Calculated properties

- hexagonal Sc₂Ni₂GeSi (P6̄m2): r2SCAN meta-GGA bulk elastic modulus 128 GPa
- orthorhombic Ni-Rh compound NiRh₂ (Immm): DFT (PBEsol) bulk elastic modulus 274 GPa
- rhombohedral Al₃PO₇ (R3m): SevenNet-0 (machine-learned potential) bulk elastic modulus 164 GPa
- cubic La₄SeO₃ (Pm3̄m): DFT-LDA bulk elastic modulus 117 GPa
- monoclinic SnBrI₃ (P2₁): PET-OMAD-S+D3(BJ) (machine-learned potential) bulk elastic modulus 10 GPa
- tetragonal V-Mo-Ni compound VMo₅Ni₂ (P4̄m2): PET-OMat-S (machine-learned potential) bulk elastic modulus 227 GPa
- PdAuCu (I4mm): DFT (PBEsol) bulk elastic modulus 183 GPa
- tetragonal magnesium yttrium scandium nitride (MgY₂ScN) (P4/mmm): DFT (PBEsol) bulk elastic modulus 82 GPa
- cubic lutetium aluminum nitride (Lu₃AlN) (Pm3̄m): PET-OMAD-S (machine-learned potential) bulk elastic modulus 95 GPa
- tetragonal Sr₄SSe₃ (P4/mmm): SevenNet-l3i5 (machine-learned potential) bulk elastic modulus 43 GPa
- tetragonal YGeS (P4/nmm): DFT (PBEsol) bulk elastic modulus 88 GPa
- orthorhombic niobium platinum nitride (Nb₃PtN) (Pmmm): MACE-MPA-0 (machine-learned potential) bulk elastic modulus 214 GPa
- Cu3Au-type ZrPt₃: PET-OMAD-S (machine-learned potential) bulk elastic modulus 219 GPa
- tetragonal BAl₄As₅ (I4̄): DFT (PBEsol) bulk elastic modulus 81 GPa
- tetragonal LaRuGeN (P4/nmm): HSE06 hybrid DFT bulk elastic modulus 144 GPa
- monoclinic barium tungsten oxide (Ba₂WO₅) (C2/c): HSE06 hybrid DFT bulk elastic modulus 83 GPa